Simulation summary

1. Y2RuAg (P4/mmm): r²SCAN interband ε2 (0.5 eV) 15, interband ε2 (0.75 eV) 21, interband ε2 (1 eV) 37, interband ε2 (1.25 eV) 33, interband ε2 (1.5 eV) 19, interband ε2 (2 eV) 14
2. SrYPd2Al4 (Amm2): r²SCAN interband ε2 (3 eV) 10, interband ε2 (5 eV) 5.3
3. SrCaPdZn (R3m): r²SCAN+rVV10 interband ε2 (3 eV) 3.1, interband ε2 (5 eV) 2.5
4. CaRhZn11 (C2/m): r²SCAN interband ε2 (3 eV) 13, interband ε2 (5 eV) 5.3
5. Mg2ZrNbN4 (P2/m): r²SCAN interband ε2 (3 eV) 9.3, interband ε2 (5 eV) 3.4
6. ZrCd3 (Pm-3m): r²SCAN interband ε2 (3 eV) 10, interband ε2 (5 eV) 12
7. CaMg3 (P6_3/mmc): r²SCAN interband ε2 (3 eV) 3.3, interband ε2 (5 eV) 2.2
8. Nb2Co3Ni3 (Pmmm): r²SCAN interband ε2 (0.5 eV) 22, interband ε2 (0.75 eV) 29, interband ε2 (1 eV) 36, interband ε2 (1.25 eV) 46, interband ε2 (1.5 eV) 54, interband ε2 (2 eV) 49
9. CsPo2O6 (Fd-3m): r²SCAN interband ε2 (0.5 eV) 16, interband ε2 (0.75 eV) 20, interband ε2 (1 eV) 8.7, interband ε2 (1.25 eV) 2.8, interband ε2 (1.5 eV) 1.3, interband ε2 (2 eV) 0.76
10. CaY2Ga2 (P4/mbm): r²SCAN interband ε2 (0.5 eV) 38, interband ε2 (0.75 eV) 30, interband ε2 (1 eV) 30, interband ε2 (1.25 eV) 28, interband ε2 (1.5 eV) 25, interband ε2 (2 eV) 14
11. Pt2Cu2Zn7 (Imm2): r²SCAN interband ε2 (3 eV) 12, interband ε2 (5 eV) 6.2
12. Sr2Au4In2Al (I4/mmm): r²SCAN interband ε2 (0.5 eV) 39, interband ε2 (0.75 eV) 39, interband ε2 (1 eV) 34, interband ε2 (1.25 eV) 23, interband ε2 (1.5 eV) 15, interband ε2 (2 eV) 10
13. PtAgZn2 (Pmmm): r²SCAN interband ε2 (3 eV) 7.8, interband ε2 (5 eV) 6.9
14. Ni5AlB2 (Immm): r²SCAN interband ε2 (3 eV) 11, interband ε2 (5 eV) 9.3
15. ZrTaNb (I4mm): r²SCAN interband ε2 (3 eV) 15, interband ε2 (5 eV) 17
16. HfPdAl2 (Cmcm): r²SCAN interband ε2 (0.5 eV) 23, interband ε2 (0.75 eV) 20, interband ε2 (1 eV) 22, interband ε2 (1.25 eV) 31, interband ε2 (1.5 eV) 30, interband ε2 (2 eV) 23
17. La2CoPdN (P4/mmm): r²SCAN interband ε2 (0.5 eV) 35, interband ε2 (0.75 eV) 30, interband ε2 (1 eV) 28, interband ε2 (1.25 eV) 24, interband ε2 (1.5 eV) 17, interband ε2 (2 eV) 17
18. SrIr2CuGa4 (R-3m): r²SCAN interband ε2 (0.5 eV) 64, interband ε2 (0.75 eV) 44, interband ε2 (1 eV) 34, interband ε2 (1.25 eV) 26, interband ε2 (1.5 eV) 19, interband ε2 (2 eV) 13
19. ordered Zr0.8Ti0.2Ru (P4/mmm): r²SCAN interband ε2 (0.5 eV) 23, interband ε2 (0.75 eV) 36, interband ε2 (1 eV) 26, interband ε2 (1.25 eV) 24, interband ε2 (1.5 eV) 24, interband ε2 (2 eV) 25
20. ordered Sr0.5Ca0.5Al (Amm2): r²SCAN interband ε2 (0.5 eV) 25, interband ε2 (0.75 eV) 21, interband ε2 (1 eV) 23, interband ε2 (1.25 eV) 23, interband ε2 (1.5 eV) 16, interband ε2 (2 eV) 13
21. MgHfRuPt (F-43m): r²SCAN interband ε2 (0.5 eV) 100, interband ε2 (0.75 eV) 68, interband ε2 (1 eV) 55, interband ε2 (1.25 eV) 40, interband ε2 (1.5 eV) 27, interband ε2 (2 eV) 14
22. Ca8P5Se (I-4): r²SCAN interband ε2 (0.5 eV) 17, interband ε2 (0.75 eV) 5.3, interband ε2 (1 eV) 3.7, interband ε2 (1.25 eV) 1.0, interband ε2 (1.5 eV) 0.31, interband ε2 (2 eV) 0.11
23. ScRuCuIn (Pmmm): r²SCAN interband ε2 (0.5 eV) 29, interband ε2 (0.75 eV) 28, interband ε2 (1 eV) 23, interband ε2 (1.25 eV) 14, interband ε2 (1.5 eV) 16, interband ε2 (2 eV) 17
24. Y2In3 (Fdd2): r²SCAN interband ε2 (0.5 eV) 61, interband ε2 (0.75 eV) 40, interband ε2 (1 eV) 35, interband ε2 (1.25 eV) 34, interband ε2 (1.5 eV) 27, interband ε2 (2 eV) 19
25. SrMnFeC2 (I-4m2): r²SCAN interband ε2 (3 eV) 6.2, interband ε2 (5 eV) 8.5
26. BaCuBi2 (P4/nmm): r²SCAN+rVV10 interband ε2 (0.5 eV) 37, interband ε2 (0.75 eV) 18, interband ε2 (1 eV) 5.0, interband ε2 (1.25 eV) 2.2, interband ε2 (1.5 eV) 2.0, interband ε2 (2 eV) 3.6
27. ordered Hf0.75Zr0.25Rh (R-3m): r²SCAN interband ε2 (3 eV) 8.7, interband ε2 (5 eV) 14
28. Y4Ir3Ge (Pmm2): r²SCAN interband ε2 (0.5 eV) 57, interband ε2 (0.75 eV) 52, interband ε2 (1 eV) 36, interband ε2 (1.25 eV) 34, interband ε2 (1.5 eV) 29, interband ε2 (2 eV) 24
29. Mg4CuAg3 (P4/mmm): r²SCAN interband ε2 (3 eV) 3.9, interband ε2 (5 eV) 2.5
30. CoAuSe4 (P2/m): r²SCAN interband ε2 (3 eV) 14, interband ε2 (5 eV) 5.9
31. RuRh3 (P4/mmm): r²SCAN interband ε2 (3 eV) 18, interband ε2 (5 eV) 3.8
32. Ce5Fe2B6 (R-3m): r²SCAN interband ε2 (3 eV) 19, interband ε2 (5 eV) 7.8